[DFT-PBEsol] AlIn6Sb7 [P1], Mg-on-In substitution (Mg_In) (site 3 of 3), substitution level 1/12: lattice parameter a = 6.451 Å, lattice constant b = 7.920 Å, unit-cell parameter c = 10.19 Å, average distance from the dopant site to its 4 nearest neighbors = 2.785 Å, ΔV_atom/V_atom = -0.788 %
[PET-MAD-S 1.6 (machine-learned potential)] Ir4Nb5Rh [P4/mmm]: Hill shear modulus = 74.06 GPa, isotropic Young's modulus in the Voigt–Reuss–Hill (VRH) scheme = 200.5 GPa, elastic stiffness c11 = 338.6 GPa, elastic stiffness c12 = 189.0 GPa, elastic stiffness c13 = 147.0 GPa, elastic stiffness c33 = 415.4 GPa